Calculated properties

Within hybrid DFT (HSE06), a neutral Nb vacancy (V_Nb) in NbIr7 (Fm-3m, no. 225) (32 atoms/cell) is found to have a DOS within ~0.4 eV of EF of 0.580 states/eV per atom.
Within DFT (PBEsol), BaCu2Al3 (P6/mmm) is found to have a DOS within ~0.4 eV of EF of 0.384 states/eV per atom.